Calculated properties

Compound & Symmetry & Theory & Volume [A^3/atom] \\
\hline
hexagonal AgBiCd & P6$_3$mc, #186 & HISS & 26 \\